With DFT (PBEsol), we obtain for BaSrCa4SeTe5 in Cm (superlattice, 1/1 stacking) a hole mass (harmonic mean over directions) of 0.334 m_e.

Calculations on HfO2 in Pmn21 with PBEsol+SOC (remark: doubtful) yield a hole mass (harmonic mean over directions) of 3.293 m_e.

Calculations on ZrSnSe2S2 in P-4 (2 + 2 superlattice) with DFT (PBEsol) yield a hole mass (harmonic mean over directions) of 1.047 m_e, a shear modulus (Hill average) of 6.18 GPa, a Young's modulus (Hill average) of 15.86 GPa, a Poisson's ratio (Hill average) of 0.284, a longitudinal speed of sound in a polycrystal of 2.236 km/s and a transverse speed of sound in a polycrystal of 1.229 km/s.

With r2SCAN meta-GGA, we obtain for CsKBa2Sb2 in P-3m1 (superlattice, 1/1 stacking) a hole mass (harmonic mean over directions) of 0.205 m_e, a shear modulus (Hill average) of 14.29 GPa, a Young's modulus (Hill average) of 35.39 GPa, a Poisson's ratio (Hill average) of 0.238, a longitudinal speed of sound in a polycrystal of 2.985 km/s and a transverse speed of sound in a polycrystal of 1.750 km/s.